DFT results

According to r2SCAN, monoclinic Mn2Sc2CSi2 in C2/m (spin polarisation off) has a cell parameter a of 10.19 Å, a b-axis length of 3.680 Å, a unit-cell parameter c of 6.496 Å, a theoretical density of 4.577 g/cm^3 and a nearest-neighbor distance averaged over all atoms of 2.109 Å.